crystal; space group; system; method; remark; result
first transition state in the aqueous cleavage of the Si-Ge bond of Si(OH)2-Ge on an edge of a ten-atom cage cut from silicon and capped with H, as on a (100) face, with Si elsewhere (a cluster model of SiGe) by water; -; "3 further explicit waters, in pure water, associative path; at this point: Si-O forms"; B3LYP-D4/C-PCM; -; "Si(central)–Ge(leaving) bond length 2.470 Å; modulus of the imaginary frequency ωi 107 cm-1; forming Si–O bond distance 2.278 Å; attack angle relative to the bond to the leaving group 174 deg"
amorphous SiO2 surface with an OH density of 4.1 nm⁻²; -; "reaction O-H* + O-Co(iPr-amd)* → (O)2Co* + HiPr-amd (later ligand exchange; following O-H* + Co(iPr-amd)2 → O-Co(iPr-amd)* + HiPr-amd; the grafted Co is bonded to one O of the surface; iPr-amd = N,N'-diisopropylacetamidinato), A = 1.45 nm² per surface cell"; r2SCAN+rVV10; "this method missed its lab check on barriers; a spin crossing wasn't calculated; may be largely strain; one patch of a glass that a learned potential made; the reference surface isn't in its lowest form"; "activation barrier relative to the start of the reaction pathway 0.03 eV; Ea,rev (from adsorbed products) 0.76 eV; energetic span δE, max(Ej − Ei) with state j after state i, desorption included 2.31 eV"
clean Mo(110); -; reaction CoCp2 → Co(C5H5)* + C5H5* (dissociative adsorption), A = 1.12 nm² per surface cell; r2SCAN+rVV10; "crowded by its periodic images; the saddle covers only a later part of the step; the saddle covers only part of the step"; "zero-point vibrational energy correction to Ea, relative to an intermediate -0.05 eV; zero-point vibrational contribution to the energy of the activated complex, relative to the separated reactants -0.12 eV"
Zr(NEtMe)4 adsorbed on hydroxylated bixbyite In2O3(111), with 3.4 bridging OH per nm²; -; coverage 0.56 per nm², reacted: ZrC12H33N4 (with H from the surface, on O); r2SCAN+rVV10; "not checked against measurements; other products may be lower"; reactive adsorption energy relative to the gas-phase molecule (negative = exothermic) -2.24 eV
SiO2 on 3C-SiC(001); -; "O atom (bonded to 2 Si at 1.62 Å with an angle of 170°; 5.0 Å into the amorphous SiO2 from the interface) in a stack"; HSE06 ΔSCF; "atoms' shifts narrowly missed their lab check; one small model of the interface"; ΔEB(O 1s) referenced to the average line position inside the a-SiO2 layer 0.15 eV
monoclinic zirconium oxide; -; H(i)-Sc(Zr) associate, lowest-energy configuration for each charge state; r2SCAN; "the pair may not be bound; not checked against measurements"; "charge-state -2 relaxation volume, Fermi level pinned to the valence band edge 5.9 Å3; ΔV_rel (q = -2, EF = EC) 5.7 Å3; biaxial strain coefficient of the formation energy ((001) plane, tensile strain positive) in charge state -2, Fermi energy at the valence-band maximum -112 meV/%; ∂E_form/∂ε for [100] uniaxial loading with free lateral relaxation, tensile strain positive, charge -2, Fermi energy at the VBM -131 meV/%"
reaction Hf(CH3O)(MeCp)* → Hf(MeCp)* + CH3O* on Hf/N-terminated HfN(100); -; -; r2SCAN+rVV10//rev-vdW-DF2; the same calculation in rev-vdW-DF2 missed its lab check; intrinsic activation energy of the surface step, from the adsorbed reactant 1.66 eV
Zr in place of one Co atom 4.0 Å below the ferromagnetic Co(0001) surface; -; -; rev-vdW-DF2; this method missed its lab check on pure metals; formation energy of substitutional Zr on the Co site, referenced to solid Zr and ferromagnetic solid Co 0.29 eV
tetragonal barium titanium oxide; -; vanadium-for-Ba substitution; r2SCAN; the perfect host is probably unstable at 0 K; "no. of unpaired electrons for defect charge +3 0.0; no. of unpaired electrons for defect charge +1 2; no. of unpaired electrons for defect charge 0 3; V site-projected magnetic moment inside the PAW augmentation sphere, defect charge +1 1.82 μ_B; V site-projected magnetic moment inside the PAW augmentation sphere, defect charge 0 2.53 μ_B"
gas-phase ligand exchange TiCpCl3 + Al(CH3)3 → Ti(CH3)Cl3 + Al(CH3)2Cp; -; -; PBE0-D3(BJ)//ωB97X-D3(BJ); "not checked against measurements; a lower saddle may exist"; enthalpy of the singlet transition state for step 2 of 2 relative to the separated reactants at 298 K 104.1 kJ/mol
lone Nb adatom at a square-microfaceted A step on Pt(111); -; -; transition-state theory on PBEsol; "the same calculation in r2SCAN+rVV10 missed its lab check on barriers; the adatom is metastable, as it's lower once it enters or rearranges the surface; only a scale, as the barrier is under 3 kT"; rate constant k(400 °C) per path for terrace hops 2.2e+11 s⁻¹
aqueous Zn(OH)(H2O)2-TeH + HF reaction (Zn–Te cleavage, ZnTe cluster model); -; extra explicit waters: 3, etchant: 1 M, path: new group binds to the metal first; PBE0-D3(BJ)/SMD//B3LYP-D4; "this method missed its lab check; includes the metal's uptake of water; the metal may hold too few waters"; "ΔG(separated reactants → reactant complex) at 25 °C -41.1 kJ/mol; first transition-state free energy referenced to the reactants at infinite separation (zinc–fluorine bond formation, 25 °C) -2.8 kJ/mol; Gibbs energy with respect to the infinitely separated reactants of the intermediate with the bond intact and a new group other than water coordinated to the metal at 25 °C -40.7 kJ/mol; ΔGPC relative to isolated reactants (T = 25 °C) 4.8 kJ/mol"
initially bare α-Al2O3(0001), after replacing 2.9 O per nm² by S; -; 1.37 nm² cell; HSE06//r2SCAN+rVV10; a rebuilt layer, which a real surface needn't reach; ΔE_vac vs. the unmodified surface (referenced to the potential deep in the slab) 2.38 eV
aqueous-phase [Cd(C2H7O7P2)(H2O)4]+; -; "octahedral, singlet, ligand bound by 1 alcohol OH and 1 phosphoryl O, protonated at coordinated alcohol O and phosphoryl O ×3; ligand, in any protonation state: 1-hydroxyethane-1,1-diphosphonate"; B3LYP-D4/C-PCM with no outer waters; -; "bond length r(O-H) at the H bearing the most positive charge 0.974 Å; E_ZPE 567.6 kJ/mol; Cd coordination number 6"
a-In–Ga–Zn–O with cation ratio In:Ga:Zn = 2:1:2; -; "In atom (bonded to 5 O; to 4 O without the defect; 2.52 Å from the defect) at interstitial H (charge -1; as a hydroxyl; nearest metals Zn at 2.4 Å, In at 2.5 Å, Zn at 2.7 Å, In at 2.9 Å and In at 3.0 Å)"; LAK on r2SCAN geometries; "such values missed their lab check, which had only other elements; a learned potential made the glass; it may ionize in a larger cell; metals trap two of the electrons, and in HSE06 such forms are almost never as stable as charge +1"; ¹¹⁵In C_Q -143 MHz
gallium zinc oxide (amorphous, 1 Ga per 1 Zn); -; "Ga atom (bonded to 4 O; 3.55 Å from the defect) at an O vacancy holding one H (charge -1; as H on metal; the missing O was bonded to 2 Ga and 1 Zn; nearest metals Ga at 1.7 Å, Ga at 2.0 Å, Zn at 2.2 Å, Ga at 3.6 Å and Ga at 3.6 Å)"; r2SCAN; "not checked against measurements; a learned potential made the glass; metals trap two of the electrons; without the cell's charged background, about 0.2 eV higher per unit of positive charge; with the core hole its sign may differ"; "Ga 1s binding energy shift in the initial-state approximation, relative to the Ga mean in the pristine film 0.19 eV; change in the atom's initial-state Ga 1s binding energy on introducing the defect 0.07 eV"
amorphous In-Ga-Zn oxide (In:Ga:Zn = 1:2:1); -; "O atom (of those within 4 Å) whose 1s level changes most at an O vacancy holding one H (charge -1; with two electrons trapped on metals)"; LAK ΔSCF on r2SCAN geometries; "not checked against measurements; a learned potential made the glass; some sites may ionize in a larger cell; some sites aren't minima in HSE06; some sites include a lasting rearrangement of the glass; most sites are probably less stable than at charge +1"; 1σ scatter in ΔEB(O 1s) over 28 sites 0.43 eV
rutile titanium(IV) oxide; P4_2/mnm; point defect Tc(Ti), charge 0, spin 3/2, about D2h symmetry, nucleus: O with 2 Ti at 1.94 to 1.96 Å and 1 Tc at 1.99 Å, 1.99 Å from the atom with the most spin, mean of 4 alike; DD-PBE0 on HSE06 geometries; the sign means little, as η is near 1; ¹⁷O NQCC -2.63 MHz
free-standing 1T-HfS2 monolayer with Ta replacing Hf beside a V_S; -; -; HSE06; such sites, shapes and spins missed their lab check; "net spin magnetic moment (q = +2) 1 μ_B; nearest-neighbor distance of the Ta atom (to S) in the +2 charge state 2.31 Å; QB(Ta) at q = +2 2.03 e; net spin magnetic moment (q = +1) 2 μ_B; nearest-neighbor distance of the Ta atom (to S) in the +1 charge state 2.31 Å; QB(Ta) at q = +1 1.86 e"
aqueous conversion of [Ir(C2H7NO)(H2O)4]³⁺ (octahedral, singlet, ligand bound by 1 alcohol OH and 1 amine N, protonated at coordinated alcohol O) to [Ir(C2H7NO)(H2O)5]³⁺ (octahedral, singlet, ligand bound by 1 amine N, protonated at alcohol O); -; "balanced by liquid water; ligand, in any protonation state: ethanolamine"; r2SCAN-D4/SMD//B3LYP-D4 with no outer waters; not checked against measurements; ΔG° at 25 °C 12.3 kJ/mol
GaAs(001)-β2(2×4), clean; -; reaction Sb(CH3)3(g) → Sb(CH3)2* + CH3* (dissociative adsorption) at the two atoms of one dimer (bare As and bare As), upper dimer, 2.55 nm² supercell; transition-state theory on rev-vdW-DF2//r2SCAN+rVV10; "r2SCAN+rVV10 missed its lab check on barriers; a higher saddle may lie on the way"; "base-10 logarithm of the per-site rate (s⁻¹, per free site) of barrier crossing from the gas at 1 Torr and 400 °C -12.3; base-10 logarithm of the per-site rate (s⁻¹, per free site) of barrier crossing from the gas at 1 Torr and 550 °C -9.8; base-10 logarithm of the per-site rate (s⁻¹, per free site) of barrier crossing from the gas at 1 Torr and 700 °C -8.0"
reaction Rh(cod)Cp(g) + 5/18 (CH3)3CNH2(g) → Rh(s) + cod(g) + 35/18 CH3CCH(g) + 5/18 HCN(g); -; cod: 1,5-cyclooctadiene; RPBE//rev-vdW-DF2; this method missed its lab check, putting depositions too far uphill; "reaction energy from total electronic energies 3.08 eV; ΔG_rxn (200 °C, each gas at 1 bar) 1.05 eV; ΔG_rxn (300 °C, each gas at 1 bar) 0.67 eV; ΔG_rxn (400 °C, each gas at 1 bar) 0.28 eV"
Ge-site vacancy close to the SiO2/Si0.25Ge0.75(001) interface with relaxed Si0.25Ge0.75; -; 6.1 Å from interface 2 on the Si0.25Ge0.75 side, at a site with 3 Ge and 1 Si nearest neighbours; HISS; "one site in one model; shallow levels aren't counted; a nearby site is lower; a lower state of another sort isn't counted"; "stable charge state at the VBM of Si0.25Ge0.75 1 e; stable charge state at the CBM of Si0.25Ge0.75 -2 e"
tetragonal lead titanium oxide; P4mm; point defect Mn(Ti); DD-RSH-CAM; this charge state isn't settled; "closest manganese–oxygen distance, charge state -2 2.02 Å; off-center displacement of Mn (charge state -2) 0.16 Å; closest manganese–oxygen distance, charge state -3 2.03 Å; off-center displacement of Mn (charge state -3) 0.18 Å"